Simulation summary

crystal, symmetry, case, functional, result
monoclinic HfZr6N7, C2/m, "O_i^×, 28-atom host supercell", r²SCAN+D3(BJ), density of states N(E) averaged over approximately E_F ± 0.4 eV 0.270 states/eV per atom
WAlO4, Cmmm, "(100) surface, 15.9 Å film", r2SCAN, avg. NN distance r_NN 1.846 Å; film thickness t from the outermost nuclear positions 15.70 Å; smallest interatomic separation 1.665 Å